First-principles data

[r2SCAN ΔSCF on r2SCAN+rVV10 geometries] ruthenium (0001) bearing a complete H adlayer in the fcc positions, surface Ru atom (bonded to 3 H and 9 Ru, and to Si of the adsorbate; 0.2 Å above the adsorbate-free surface's top heavy atom; one of 2 alike) beside intact adsorbed SiH3, 0.99 nm⁻² coverage (remark: its lab check passed, but had no case like this; a bond of the surface opens): Ru 3d5/2 core-level binding energy (CLBE, Fermi-level reference, aligned to one measured peak) = 280.03 eV, XPS chemical shift of Ru 3d5/2 from the substrate component = 0.03 eV, ΔBE_initial(Ru 3d5/2) vs. substrate peak = -0.08 eV, final-state relaxation term in BE(Ru 3d5/2) − BE(substrate Ru 3d5/2) = 0.11 eV